HSE predicts that the In-Sr pair (In<sub>Hf</sub>–Sr<sub>Hf</sub>) in monoclinic HfO<sub>2</sub> (P2<sub>1</sub>/c, monoclinic) (remark: shallow levels aren't counted) has a lowest stable charge state of -3 e.
r²SCAN gives a (102)-oriented surface of tetragonal Ru<sub>2</sub>Ge<sub>3</sub> (Ge-terminated, with Ge and 2 Ru beneath, from the bulk band edges) an ionization potential (IP) of 4.29 eV.
r2SCAN with HSE06 band edges predicts that N on O's site in HfSiO4 (I41/amd) has an acceptor ionization energy (0/-) of 2.61 eV and a (0/-) charge transition level below the CBM of 4.64 eV.
r²SCAN gives a (103)-oriented surface of ThCr2Si2-type Ni<sub>2</sub>PrAs<sub>2</sub> (Ni-terminated, with As beneath) a surface formation energy of 0.71 J/m².